PBEsol ΔSCF on r2SCAN+rVV10 geometries run on bare monoclinic HfO2(001), surface Hf atom (bonded to 6 O, and to Cl of the adsorbate; 1.0 Å below the adsorbate-free surface's top heavy atom) beside reacted MoO2Cl2 (split into ClMoO2 (on Hf and O) and Cl (on Hf)), coverage 0.95 per nm² (remark: its lab check passed, but had no case like this; the surface is metastable, as it has a lower form; its calibration, in a metal, may not carry over; other products may be lower; less sure for a transition metal in a compound) finished: core-level Hf 4f7/2 binding energy (from the vacuum level of the adsorbate-free surface, calibrated to one measured line) = 21.66 eV